Computed values

Compound, Case, Functional, Remark, Co-F distance [Å], Co-C distance (center to ligand) [Å], C-Co-C angle [degrees], Smallest C-Co-F angle [degrees], Largest C-Co-F angle [degrees]
gaseous CoF(CO)3, name: tricarbonylfluorocobalt, ωB97X-D3(BJ), a ground state's spin is unsure, 1.804, 1.917, 99, 118, 119